DFT results

With r²SCAN, we obtain for Li₄TaO₄F (C2/m) a density of 5.33 g/cm³, an energy above competing phases of 52 meV/atom and a cohesive energy of 5.40 eV/atom.
With r²SCAN, we obtain for LiGd₂RuO₆ (P2₁/c) a density of 7.47 g/cm³, an energy above competing phases of -23 meV/atom and a cohesive energy of 5.97 eV/atom.
With PBE, we obtain for LaU₂Te₆ (Immm) a density of 7.88 g/cm³, an energy above competing phases of 99 meV/atom, a cohesive energy of 4.29 eV/atom and a states at Fermi level of 0.88 per eV per atom.
Calculations on scheelite-type YbPO₄ with r²SCAN yield a density of 7.07 g/cm³, an energy above competing phases of 66 meV/atom and a cohesive energy of 5.81 eV/atom.
With r²SCAN, we obtain for NiP₂ (R3̄) a density of 4.16 g/cm³, an energy above competing phases of 280 meV/atom and a cohesive energy of 3.96 eV/atom. In the lab, NiP2 (phase not stated) shows a density of 4.7 g/cm³ (synthesised at 65 kbar).
Calculations on Rb₂LiGdBr₆ (Fm3̄m) with PBE yield a density of 3.91 g/cm³, an energy above competing phases of 13 meV/atom and a cohesive energy of 3.31 eV/atom.
With r²SCAN, we obtain for ZrNi₅ (P6/mmm) a density of 8.52 g/cm³, a cohesive energy of 5.10 eV/atom and a states at Fermi level of 0.801 per eV per atom.
With r2SCAN+rVV10, we obtain for HgReCl₆ (P312) a density of 4.71 g/cm³, an energy above competing phases of 7 meV/atom and a cohesive energy of 2.96 eV/atom.
With r2SCAN+D4, we obtain for Si₃H₃OBr₇·H₂O (P1) a density of 2.69 g/cm³.
With r²SCAN, we obtain for BaMn₃CuP₃ (Cmmm) a density of 5.08 g/cm³ and a cohesive energy of 4.00 eV/atom.
With r²SCAN, we obtain for LuSc2ReC4 (Immm) a density of 8.59 g/cm³, a cohesive energy of 6.76 eV/atom and a states at Fermi level of 0.17 per eV per atom.
With r²SCAN, we obtain for CoO(OH) (R3m) (no spin) a density of 4.97 g/cm³ and a cohesive energy of 4.43 eV/atom. Experiment gives CoO(OH) (heterogenite, R-3m) a density of 4.931 g/cm³ (calculated from X-ray cell).
With r2SCAN+D4, we obtain for (As₄S₅)(As₄S₄Cl₂) (P1) a density of 2.93 g/cm³ and an energy above competing phases of 48 meV/atom.
Calculations on Co₂TiO₄ (Cmmm) with r2SCAN+U+rVV10 yield a density of 5.04 g/cm³ and an energy above competing phases of 98 meV/atom. In the lab, Co2TiO4 (cubic, Fd-3m) shows a density of 5.1 g/cm³ (298 K).
Calculations on KPaF6 (R3) with r²SCAN yield a density of 3.97 g/cm³ and a cohesive energy of 5.40 eV/atom.
Calculations on TiCl₃ (Cc) with r2SCAN+U+rVV10 yield a density of 2.75 g/cm³ and an energy above competing phases of 52 meV/atom. In experiments on TiCl3 (hexagonal), the density is 2.64 g/cm³ (298 K).
With r²SCAN, we obtain for KCr5Te8 (C2/m) a density of 5.67 g/cm³, an energy above competing phases of -4 meV/atom, a cohesive energy of 3.17 eV/atom and a states at Fermi level of 0.20 per eV per atom.
With r2SCAN+U, we obtain for CsMnCl₃ (P6₃/mmc) a density of 3.35 g/cm³. Measurements on CsMnCl3 (CsMnCl3 I (rhombohedral, 9-layer), R-3m) find a density of 3.49 g/cm³ (X-ray density).
With r²SCAN, we obtain for Th₃RhIr₂P₃ (P3̄m1) a density of 11.85 g/cm³, an energy above competing phases of 7 meV/atom, a cohesive energy of 6.71 eV/atom and a states at Fermi level of 0.41 per eV per atom.
With r2SCAN+U, we obtain for NiScV2O8 (P-1) a density of 3.83 g/cm³.
Calculations on orpiment (As2S3) (P21/c) with r²SCAN yield a density of 3.18 g/cm³, an energy above competing phases of -19 meV/atom and a cohesive energy of 3.09 eV/atom. In experiments on it, the density is 3.5 g/cm³ (orpiment). In experiments on As2S3 (phase not stated), the cohesive energy is 3.32 eV per atom (heats of formation).
Calculations on TlSe-type TlInS₂ with r²SCAN yield a density of 6.09 g/cm³, an energy above competing phases of 18 meV/atom and a cohesive energy of 3.28 eV/atom.
With r²SCAN, we obtain for Cs₂RbBiF₆ (P2₁/c) a density of 4.81 g/cm³, an energy above competing phases of -5 meV/atom and a cohesive energy of 3.81 eV/atom.
With r2SCAN+U, we obtain for tetragonal Sr₂FeMoO₆ (I4/mmm) a density of 5.69 g/cm³, an energy above competing phases of 8 meV/atom and a states at Fermi level of 0.16 per eV per atom. When Sr2FeMoO6 (double perovskite, P4/mmm) is measured, the density is 5714 kg/m³.